{"formula": "bare (111)-oriented copper surface", "case": "surface Cu atom (bonded to 9 Cu, and to C of the adsorbate; 0.1 Å above the adsorbate-free surface's top heavy atom; one of 3 alike) beside the adsorbed product of the step SiMe3* → SiMe2* + Me* (earlier: SiMe3(NMe2) dissociates at its bond to NMe2), θ = 1.14 nm⁻²", "xc": "r²SCAN on r²SCAN+rVV10 geometries", "remark": "the product may have lower forms", "Bader charge of Cu (ground state) [e]": 0.12, "Bader charge of Cu (with the core hole, counting its charge) [e]": 0.61, "range of the initial-state Cu 2p3/2 shifts over the like atoms (highest less lowest) [eV]": 0.12}